Q: What does r2SCAN meta-GGA give for BaNi$_{4}$Sb$_{2}$ in R$\bar{3}$m?
A: The reflectance (450 nm) is 38 %, the reflectance (550 nm) is 41 %, the reflectance (633 nm) is 53 % and the reflectance (650 nm) is 54 %.

Q: What does r2SCAN meta-GGA give for SrPdAsO$_{6}$ in P312?
A: The electrons per atom (filled shells, Pd 4d) is 7.7, the band centre from the Fermi level (filled shells, Pd 4d) is -4.07 eV, the electrons per atom (filled shells, As 4s) is 0.6, the band centre from the Fermi level (filled shells, As 4s) is -9.04 eV, the electrons per atom (filled shells, As 4p) is 1.1 and the band centre from the Fermi level (filled shells, As 4p) is -5.30 eV.